{"compound": "fluorite-type AuIn2 (110)", "system": "d_slab = 4.6 Å", "method": "GGA-PBEsol", "remark": "doubtful", "work function [eV]": 4.2}
{"compound": "D03 trimanganese silicide (110)", "system": "d_slab = 7.9 Å", "method": "GGA-PBEsol", "remark": "doubtful: the run may have ended in a false, metastable or unconverged electronic or spin state", "work function [eV]": 4.8}